r2SCAN meta-GGA predicts that rhombohedral SrIrO3 (space group #167) has a site moments (Ir) of 0.47 μB and a site moments (O) of 0.11 μB. r²SCAN shifted to the HSE06 gap gives orthorhombic IrPSe (space group #61) a calculated onset above band gap of 0.26 eV, an onset of direct absorption at 10 per μm of 2.82 eV, a direct absorption at 589 nm of 0.00 per μm and an efficiency of an ideal solar cell 0.5 μm thick by direct absorption of 10.2 %. r2SCAN meta-GGA predicts that hexagonal MnCuGa (space group #194) has a states at the Fermi level per eV per atom of its element (Mn 3d) of 0.38, a states at the Fermi level per eV per atom of its element (Cu 3d) of 0.081, a states at the Fermi level per eV per atom of its element (Ga 4s) of 0.034 and a states at the Fermi level per eV per atom of its element (Ga 4p) of 0.26. r2SCAN meta-GGA predicts that tetragonal Au2MnAl (space group #123) has a volume of 16.1 Å³/atom.